{"compound": "cubic RhAl", "space_group": "Pm-3m, cubic", "system": "manganese incorporated on the rhodium sublattice (MnRh)", "method": "DFT (r2SCAN)", "q_Bader(Mn) [e]": -1.53, "local magnetic moment on Mn [μ_B]": 0, "Ω_rel [Å3]": -2.9, "shortest Mn-Al interatomic distance [Å]": 2.51, "shortest Mn-Rh interatomic distance [Å]": 3.00}
{"compound": "hexagonal NbN", "space_group": "P-6m2, hexagonal", "system": "manganese diffusion by exchange with a vacancy, replacing nitrogen, with a nitrogen-site vacancy as its partner", "method": "DFT (r2SCAN)", "QTAIM (Bader) net atomic charge of Mn at the saddle point [e]": -0.82, "transition-state manganese magnetic moment [μ_B]": 0, "relaxation volume ΔV_rel at the transition state [Å3]": 11.8, "d_min(Mn-N) at the TS [Å]": 2.14, "d_min(Mn-Nb) at the TS [Å]": 2.21}